r2SCAN run on h-boron nitride [No. 194], antisite boron on the nitrogen sublattice paired with nitrogen-site carbon, experimental lattice constants, q = +3 (remark: such values missed their lab check) finished: initial-state N 1s binding-energy shift from the perfect crystal (one atom 3.9 Å from the defect's centre) = 2.12 eV